With HSE06 ΔSCF on r2SCAN geometries, we obtain for a vacancy of W next to interstitial H in 2H-WSe2 in P63/mmc (2H polytype, at the measured lattice, charge -1, atom: W with 1 H at 1.86 Å and 6 Se at 2.53 to 2.55 Å, 1.9 Å from the defect) (remark: such values missed their lab check, which had only other elements; the ground state's spin is unsure) a binding-energy shift of the W 4f photoemission peak from its position in the defect-free material of -0.23 eV.